Calculated properties

Compound & Symmetry & Method & Remark & Highest zone-center phonon [cm⁻¹] \\
\hline
ThCo$_2$Si$_2$ (thorium cobalt silicide) & I4/mmm & DFT (PBEsol) & without LO-TO splitting & 384 \\
Ni2GaBi & Pmn21 & MACE-MPA-0 (machine-learned potential) & without LO-TO splitting & 216 \\
Ge$_2$BiSbTe$_5$ & Cm & PET-MAD-S 1.6 (machine-learned potential) & without LO-TO splitting & 165 \\
Ga$_4$PAs$_2$Sb & Cm & DFT (PBE) & without LO-TO splitting & 331 \\
Ga$_5$N$_2$P$_2$As & R3m & PET-OMAD-S (machine-learned potential) & without LO-TO splitting & 587 \\
CuZnS$_2$ (copper zinc sulfide) & P3m1 & DFT (PBE) & without LO-TO splitting & 311 \\
Ti-Ta-W compound TiTaW$_2$ & Cmm2 & PET-OMAD-S (machine-learned potential) & without LO-TO splitting & 215 \\
In$_2$GaSb$_3$ (indium gallium antimonide) & Imm2 & PBE+D3 & without LO-TO splitting & 224 \\
In3GaAlP5 & R3m & DFT (PBEsol) & without LO-TO splitting & 436 \\
SnGeSb$_2$Te$_5$ & Cm & DFT (PBE) & without LO-TO splitting & 154 \\
PbAl$_2$GeI$_2$ & P3m1 & PBE+D3 & without LO-TO splitting & 257 \\
Hf-Pd-Bi compound HfPdBi & I4mm & DFT (PBE) & without LO-TO splitting & 154 \\